First-principles data

PBEsol ΔSCF on r2SCAN+rVV10 geometries predicts that a C atom (in CH2O2; bonded to H and 2 O, and to C of the surface) of reacted HCOOH (turned into C2H5O2 (with CH3 from the slab, on Si)) on amorphous SiO2 with 2.1 OSiMe3 and 2.1 OH per nm² (surface coverage 0.69 nm⁻²) (remark: not checked against measurements; one small patch, and a learned potential made the glass; the surface is metastable, as it has a lower form; other products may be lower) has a ΔBE(C 1s) vs. C bonded to H and 2 O in HCOOH(g) of -3.03 eV.
PBEsol ΔSCF on r2SCAN+rVV10 geometries gives a C atom (bonded to 2 H, O and C) of intact adsorbed BuOH on a-Al2O3 (7.2 OH/nm²) (surface coverage 0.90 nm⁻²) (remark: not checked against measurements; one small patch, and a learned potential made the glass; the surface is metastable, as it has a lower form) a core-level C 1s binding-energy shift (relative to C bonded to 2 H, O and C in gaseous BuOH) of 0.20 eV.